Computed values

With PBEsol on HSE06 geometries, we obtain for Sc on In's site in bixbyite In2O3 [Ia-3] (charge +1, spin 1/2, on the In site with 6 O at a mean 2.19 Å, about C1 symmetry, nucleus: O with 1 Sc at 2.19 Å and 3 In at 2.21 to 2.52 Å, with the most spin) an a_iso(¹⁷O) of -16.9 MHz, an axial component of the ¹⁷O hyperfine tensor, (A∥ − A_iso)/2 of -63.8 MHz, a ¹⁷O CQ of -6.15 MHz and a ∫(ρ↑ − ρ↓) dV over the atom's Voronoi cell of 0.433 electrons. Calculations on an oxygen–oxygen defect pair (O_i–O_i) in quartz (silica) [#154] (charge -1, spin 1/2, about C1 symmetry, nucleus: O with 2 Si at 1.60 to 1.61 Å, 2.63 Å from the atom with the most spin) with r²SCAN on HSE06 geometries (remark: in a test radical the isotropic part was over 25% off the all-electron value) yield an a_iso(¹⁷O) of -5.64 MHz and an axial component of the ¹⁷O hyperfine tensor, (A∥ − A_iso)/2 of -1.62 MHz. With PBEsol on HSE06 geometries, we obtain for substitutional chromium on the zinc site in zinc oxide (ZnO) (charge +2, spin 1, about C3v symmetry, nucleus: O with 1 Cr at 1.78 Å and 3 Zn at 2.11 to 2.13 Å, 1.78 Å from the atom with the most spin, mean of 3 alike) an a_iso(¹⁷O) of 0.84 MHz, an axial component of the ¹⁷O hyperfine tensor, (A∥ − A_iso)/2 of 3.56 MHz, a ¹⁷O CQ of -1.71 MHz and a ∫(ρ↑ − ρ↓) dV over the atom's Voronoi cell of 0.034 electrons. With PBEsol on HSE06 geometries, we obtain for a vacancy–titanium defect pair (V_O–Ti_Hf) in m-hafnia (charge 0, spin 1, on the O site with 3 Hf at a mean 2.08 Å, about C1 symmetry, nucleus: O with 4 Hf at 2.12 to 2.32 Å, 4.33 Å from the atom with the most spin) an a_iso(¹⁷O) of -4.35 MHz, an axial component of the ¹⁷O hyperfine tensor, (A∥ − A_iso)/2 of -1.62 MHz, a ¹⁷O CQ of -0.91 MHz and a ∫(ρ↑ − ρ↓) dV over the atom's Voronoi cell of 0.055 electrons. Calculations on W on In's site next to a vacancy of Ga in InGaZnO4 [P2/m] (Ga and Zn ordered in rows, charge +1, spin 1/2, on the In site with 6 O at a mean 2.19 Å, about C1 symmetry, nucleus: O with 2 Ga at 1.90 to 1.91 Å and 1 Zn at 2.00 Å, 2.61 Å from the atom with the most spin) with PBEsol on HSE06 geometries (remark: not fully relaxed) yield an a_iso(¹⁷O) of -1.95 MHz, an axial component of the ¹⁷O hyperfine tensor, (A∥ − A_iso)/2 of -7.89 MHz, a ¹⁷O CQ of 4.34 MHz and a ∫(ρ↑ − ρ↓) dV over the atom's Voronoi cell of 0.046 electrons. Calculations on a vacancy on the magnesium sublattice in magnesium oxide (MgO) (charge +1, spin 3/2, about C2v symmetry, nucleus: O with 5 Mg at 2.05 to 2.09 Å, 3.03 Å from the atom with the most spin, mean of 2 alike) with DD-PBE0 on HSE06 geometries (remark: HSE06, which gave the structure, may spread the hole too far) yield an a_iso(¹⁷O) of -5.57 MHz, an axial component of the ¹⁷O hyperfine tensor, (A∥ − A_iso)/2 of -5.12 MHz, a ¹⁷O CQ of -1.11 MHz and a ∫(ρ↑ − ρ↓) dV over the atom's Voronoi cell of 0.112 electrons. Calculations on an oxygen–oxygen defect pair (O_i–O_i) in alpha-aluminum oxide [#167] (charge -1, spin 1/2, about C1 symmetry, nucleus: O with 1 O at 1.40 Å and 3 Al at 1.81 to 2.24 Å, part of the defect, 2.28 Å from the atom with the most spin) with hybrid DFT (HSE06) (remark: this charge is never the stable one) yield an a_iso(¹⁷O) of 14.4 MHz, an axial component of the ¹⁷O hyperfine tensor, (A∥ − A_iso)/2 of -1.09 MHz, a ¹⁷O CQ of -17.7 MHz, a ηQ of 0.23, a ∫(ρ↑ − ρ↓) dV over the atom's Voronoi cell of 0.002 electrons and a Ns↑ − Ns↓ in the atom's PAW sphere of -0.001 electrons. With r²SCAN on HSE06 geometries, we obtain for substitutional lanthanum on the hafnium site in ordered Hf0.5Zr0.5O2 [#7] (polar orthorhombic phase, Hf and Zr in alternate (001) planes, charge +2, spin 3/2, about C1 symmetry, nucleus: O with 2 Zr at 2.09 to 2.12 Å, 1 O at 2.25 Å and 1 La at 2.43 Å, 4.38 Å from the atom with the most spin) (remark: a lower, rearranged state exists; the defect's images may have set the spin's place; in a test radical the isotropic part was over 25% off the all-electron value) an a_iso(¹⁷O) of -24.9 MHz and an axial component of the ¹⁷O hyperfine tensor, (A∥ − A_iso)/2 of -21.7 MHz.